DFT-HSE06 run on In2SnGeO7 (Cm) finished: average bond length from Ge to its 4 closest atoms = 1.751 Å, average bond length from Sn to its 4 closest atoms = 1.958 Å
DFT-PBEsol run on Sn3GeCSi7 (Cm, No. 8) finished: average bond length from Ge to its 4 closest atoms = 2.441 Å, average bond length from C to its 4 closest atoms = 2.027 Å
DFT-HSE06 run on SiGeC4N8 (P-43m, No. 215) (remark: doubtful: two programs disagree under PBEsol) finished: average bond length from Ge to its 4 closest atoms = 1.765 Å
HSE06+D3 run on SiGe3S4Se4 (P1, No. 1) finished: average bond length from Ge to its 4 closest atoms = 2.291 Å
DFT-r2SCAN run on SnZn2GeAsSb3 (P1, No. 1) finished: average bond length from Ge to its 4 closest atoms = 2.620 Å
DFT-r2SCAN run on Si4GeCSn2 (Pm, No. 6) finished: average bond length from Ge to its 4 closest atoms = 2.390 Å, average bond length from C to its 4 closest atoms = 2.166 Å
r2SCAN+D3(BJ) run on Sn3GeS4Se4 (P222, No. 16) finished: average bond length from Ge to its 4 closest atoms = 2.375 Å
DFT-PBEsol run on ScSiGeTaO8 (I-4m2, No. 119) (remark: doubtful) finished: average bond length from Ge to its 4 closest atoms = 1.736 Å
DFT-HSE06 run on Cd2Ge2P3As (C2, No. 5) finished: average bond length from Ge to its 4 closest atoms = 2.361 Å